amorphous InGaZnO4 of low density (5.24 g/cm³), O atom (bonded to 2 In and 1 Ga; 3.09 Å from the defect) at an O vacancy (charge 0; the missing O was bonded to 2 In and 1 Ga; nearest metals In at 2.4 Å, In at 2.5 Å, Ga at 3.1 Å, Ga at 3.4 Å and In at 3.5 Å) | HSE06 on r2SCAN geometries (remark: such values missed their lab check; a learned potential made the glass) | quadrupole coupling C_Q of ¹⁷O 5.39 MHz